DFT results

Calculations on Be replacing Ga next to B replacing Ga in gallium nitride GaN (charge 0, spin 1/2, about Cs symmetry, nucleus: N with 1 B at 1.60 Å and 2 Ga at 2.01 Å, with the most spin) with r2SCAN on HSE06 geometries yield a quadrupole coupling eQVzz/h of ¹⁴N of 3.70 MHz and a net spin on the atom (in its Voronoi cell) of 0.780 electrons.